Computed values

## Mg₄NiPtIn₂ (P6̄m2)
r2SCAN results
unscreened plasma energy of free electrons: 5.41 eV
least unscreened plasma energy over polarisations: 4.02 eV
lowest plasmon: 12.90 eV
plasmonic quality −ε1/ε2 at 633 nm: 0.11
sunlight absorbed by an opaque piece: 38 %
daylight through a 10 nm film: 23 %